Simulation summary

Within r²SCAN+rVV10, C13H11ClF3NO2 (No. 2) is found to have a conduction-band effective mass of 19.00 m_e.
Fe4 Mo1 Ti5 (No. 123) was studied in r²SCAN, where its interband imaginary permittivity ε″ at 3 eV equals 29 and its interband imaginary permittivity ε″ at 5 eV equals 11.